crystal, space group, case, functional, remark, result
Hf2TaAu, P4/mmm, "Mo substituting for Ta, 1 in 8", SevenNet-0 (machine-learned potential), -, ΔE_sub -0.64 eV
Al4PtSi, R-3m, -, MACE-MPA-0 (machine-learned potential), -, Hill-averaged shear modulus G_H 35.51 GPa; Hill-averaged Young's modulus 94.74 GPa; elastic tensor component C11 141.3 GPa; elastic tensor component C12 77.35 GPa; elastic tensor component C13 65.22 GPa; elastic tensor component C33 158.3 GPa
CaGa3Zn (100) surface, I-4m2, 6.2 Å thick film, DFT-LDA, -, calculated E_gap 0.00 eV
CoPdSi4, R-3m, -, GGA-PBEsol, -, calculated E_gap 0.00 eV
KGeF2Cl, P21/m, "(010) surface, 8.8 Å film", HISS, -, ionisation energy 7.09 eV
Au2Sn3, P63/mmc, -, r²SCAN, -, a-axis lattice constant 4.607 Å; c lattice constant 13.24 Å; ρ_calc 10.24 g cm⁻³; mean nearest-neighbour distance 2.848 Å; closest atom–atom distance 2.804 Å
La3Mn2N5, Immm, -, BEEF-vdW, not the ground state, net spin moment 0.43 μB per atom
AuNiPdTa, F222, -, HSE, -, calculated E_gap 0.00 eV